DFT results

When the reaction O-H* + SiCl4 → O-SiCl3* + HCl (first ligand exchange) on hydroxylated ZnO(10-10) (wurtzite) with 3.0 terminal OH, 3.0 bridging OH and 3.0 H<sub>2</sub>O per square nanometre (A = 1.34 nm² per surface cell) is calculated with r²SCAN+rVV10 (remark: a surface atom is also pulled from its site), the interatomic distance of the newly created Si-O bond in the reaction product is 1.81 Å.